Computed values

| Crystal | Symmetry | Case | Method | Remark | ΔE_sub [eV] |
|---|---|---|---|---|---|
| ordered WSe0.5Te1.5 | Pm, No. 6 | substitutional arsenic on the tellurium site (AsTe) (site 1 of 6), sublattice concentration 1/12 | PBE+D3(BJ) | - | 0.60 |
| ScSbSeTe2 | - | substitutional tin on the antimony site (SnSb) in a sheet, sublattice concentration 1/7 | r2SCAN+rVV10 | doubtful: it includes the strain energy of another functional's geometry | -0.35 |
| Si | Ia-3 | As substituting for Si, 1 in 32 | DFT (PBE) | - | 0.30 |
| In5AlAs6 | P1, No. 1 | substitutional zinc on the indium site (ZnIn) (site 2 of 5), sublattice concentration 1/10 | DFT (PBE) | - | 0.49 |